Calculated properties

Sn2Ge5Se7 (R-3m) / PET-OMAD-S (machine-learned potential) / bulk modulus K 61 GPa
Sn3GeSi2 (C2221) / PET-OMat-S (machine-learned potential) / bulk modulus K 48 GPa
CaMgFeGa2 (P4/mmm) / PET-OMat-S (machine-learned potential) (remark: not the ground state) / bulk modulus K 61 GPa
Ti3CrC4 (Cmmm) / MACE-MPA-0 (machine-learned potential) / bulk modulus K 272 GPa
Cs2SnCl5Br (I4mm) / PET-MAD-S 1.6 (machine-learned potential) / bulk modulus K 12 GPa
BiBr3 (R-3) / LDA / bulk modulus K 13 GPa
Lu6TaO12 (R-3) / MACE-MPA-0 (machine-learned potential) / bulk modulus K 156 GPa
PbTe2 (Pa-3) / PET-OMat-S (machine-learned potential) / bulk modulus K 29 GPa
RbSrSb (P63/mmc) / LDA / bulk modulus K 31 GPa
CoSn (Pm-3m) / vdW-DF-cx / bulk modulus K 135 GPa
SnTe3 (P4/mmm) / r²SCAN / bulk modulus K 49 GPa
SnAg2SbBi2 (Cm) / PBEsol / bulk modulus K 67 GPa